Computed values

compound; symmetry; case; method; remark; result; measured
brownmillerite Ba2In2O5; -; -; r2SCAN with independent particles and HSE06's gap; -; "polarization-dependent absorption edge shift 0.16 eV; electronic contribution to the relative permittivity at the independent-particle level 3.93; photovoltaic efficiency limit for an absorber thickness of 500 nm 3.3 %; α(589 nm) 0.00 per μm"; -
triclinic Hg3MoO6 (mercury molybdenum oxide); No. 2; -; hybrid DFT (HSE06); -; calculated E_gap 2.44 eV; -
Ag2MgSiTe4; I-42m; -; r2SCANh; without LO-TO splitting; highest phonon wavenumber at q = 0 (without LO–TO splitting) 359 cm-1; -
monoclinic In2Te2Se; No. 9; temperature: 600, bands: hse06, carriers: electrons, doping: 19; AMSET without the carriers' screening of phonons (r2SCAN's bands fitted to HSE06's, with spin-orbit coupling); -; "Seebeck coefficient calculated with AMSET at 600 K and an electron concentration of 10¹⁹ cm⁻³ -174 μV/K; peak n-type thermoelectric power factor S²σ at 600 K from AMSET 5.8 μW/(cm K²); AMSET power factor at 600 K and optimal electron doping along the most favourable axis 19.3 μW/(cm K²); AMSET peak σS² along the most favourable axis divided by σS² along the least favourable axis at equal n-type doping and 600 K 2.9; peak n-type ZT at 600 K with an assumed lattice thermal conductivity 0.21"; -
tetragonal YbF2 (ytterbium fluoride); No. 136; spin-unpolarized; DFT (r2SCAN); -; E_form -3.92 eV/atom; YbF2 (Fm-3m): formation enthalpy = -1184 kJ/mol (298 K)
monoclinic intermetallic AuTl3Bi; No. 12; -; DFT (r2SCAN); -; net magnetic moment μ 0.00 μB/atom; -
orthorhombic LiSc2O3 (lithium scandium oxide); No. 65; -; DFT (r2SCAN); -; "rigidity modulus 119 GPa; Young modulus 292 GPa"; -
trigonal Bi2Ge2S5; No. 164; (0001) surface plane; r2SCAN+D4; -; specific surface energy 0.12 J/m²; -